First-principles data

compound  symmetry  case  theory  remark  result
MnTi$_{2}$S$_{6}$  C2/m, no. 12  -  r2SCAN  the magnetic order is undecided  largest atomic magnetic moment 2.95 Bohr magnetons; J$_{s}$ 0.00 T; FM stabilisation energy against the most favourable competing order -1 meV per magnetic atom
HfFeAl (111)  Cmcm, no. 63  -  r2SCAN  -  surface formation energy 2.29 J m-2
SrMn4O8  C2/m  -  HSE06  -  net spin moment 0.00 μB/atom
SrLaTe$_{2}$  P-3m1, no. 164  wavelength: 633, thickness: 10  r2SCAN  -  a* 8; CIELAB b* -12; C* 14; α$_{sol}$ (flat surface) 68 %; visible light transmission (VLT) at 10 nm film thickness 83 %; width of the photon-energy interval showing hyperbolic behaviour 0.25 eV